Ti atom occupying an Ru site in amorphous Ru₇₂B₂₈, site-averaged; RPBE on r2SCAN geometries (remark: the same calculation in r2SCAN missed its lab check; a learned potential made the glass; some hops differ from the host atom's; only 1 site gave a value; sites were chosen for an easy hop of the host's atom); activation energy of the vacancy hop relative to Ru's own (barrier difference less binding) -0.50 eV
Y atom occupying an Ru site in amorphous Ru₅₀Zr₅₀, site-averaged; RPBE on r2SCAN geometries (remark: the same calculation in r2SCAN missed its lab check; a learned potential made the glass; some hops differ from the host atom's; only 1 site gave a value; sites were chosen for an easy hop of the host's atom); activation energy of the vacancy hop relative to Ru's own (barrier difference less binding) -0.91 eV